First-principles data

A (11-20)-oriented surface of ordered Ta$_{0.5}$Nb$_{0.5}$N (P-6m2, no. 187) (thickness t = 5.9 Å) was studied in DFT-PBE, where its DOS within ~0.2 eV of E$_F$ equals 0.613 states/eV per atom.
orthorhombic tin monoselenide (Pnma, no. 62) was studied in SCAN, where its computed energy band gap equals 0.7 eV. When it is measured, the band gap is 0.9 eV (orthorhombic).
Te substituting for Cl in H$_4$CoO$_2$Cl$_2$ (C2/m, no. 12) (25% Te doping) was studied in DFT-r2SCAN, where its a equals 7.808 angstrom, its b lattice parameter equals 8.738 angstrom, its c lattice constant equals 3.529 angstrom, its average nearest-neighbor distance at the 2-coordinate dopant site equals 2.301 angstrom and its volumetric strain based on volume per atom equals 9.178 %.
The (110) surface of β-Y2Si2O7 (C2/m) (16.1 Å film) was studied in DFT (LDA), where its ionization energy equals 6.5 eV.
A (110)-oriented surface of Al$_3$Cu (P4/mmm, no. 123) (thickness t = 5.9 Å) was studied in SevenNet-0 (machine-learned potential), where its E$_{surf}$ equals 0.8 J/m^2.
A (110)-oriented surface of 3C-silicon carbide (F-43m, no. 216) (6.2 Å thick hydrogen-passivated film) was studied in DFT-PBEsol, where its ionization energy equals 5.1 eV.
Within DFT-r2SCAN, Ga$_3$InSbP$_3$ (R3m, no. 160) is found to have a directionally averaged hole effective mass (harmonic mean) of 0.213 m_0, a G$_{VRH}$ of 42.76 GPa, a Hill-averaged Young's modulus of 106.9 GPa, a largest normal-mode wavenumber at the simulation cell's Brillouin-zone center of 337.1 cm⁻¹, a ΔH$_{mix}$ relative to In$_4$SbP$_3$ (P-43m) and Ga$_4$SbP$_3$ (P-43m) of 21.14 meV/atom and a ν (Hill average) of 0.250.
Within rev-vdW-DF2, Pb substituting for Sb in ScGe$_2$SbTe$_5$ (P3m1, no. 156) (substituted fraction x = 1/4) is found to have an a of 4.203 angstrom, a c lattice constant of 17.25 angstrom, an average nearest-neighbor distance at the 6-coordinate dopant site of 3.200 angstrom and a volumetric strain based on volume per atom of 0.564 %.
Within DFT-r2SCAN, Al substituting for W in WSiO$_4$ (I-4m2, no. 119) (substituted fraction x = 1/4) is found to have a M$_{tot}$ per cell of 1 Bohr magnetons and a maximum atom-resolved spin moment of 0.304 Bohr magnetons.
The (10-10) surface of NiPt (R-3m) (6.2 Å film) was studied in DFT-PBEsol, where its workfunction equals 5.3 eV.
Within rev-vdW-DF2, a sheet of Mo2S3Se (C2/m) (1 layer) (remark: doubtful) is found to have a conduction band minimum below the vacuum level of 4.0 eV.
Within DFT-PBEsol, a (11-20)-oriented surface of TiP-type zirconium monoarsenide (thickness t = 3.8 Å) is found to have a DOS within ~0.2 eV of E$_F$ of 0.542 states/eV per atom.